{"formula": "bare Ru(0001) slab", "case": "reaction BuPO3H2 → C4H10O3P* + H* (by C-H scission; BuPO3H2 = butylphosphonic acid), 1.01 nm² periodic slab model", "xc": "RPBE//r²SCAN+rVV10", "remark": "not checked against measurements", "adsorbed-product state energy with respect to the isolated reactants (with annealing of the surface) [eV]": 0.33}
{"formula": "HI* + Br* → HBr* + I* on Mo(110)", "xc": "r²SCAN+rVV10//rev-vdW-DF2", "remark": "not checked against measurements", "reaction energy E_rxn, non-interacting separate adsorbates [eV]": 0.12}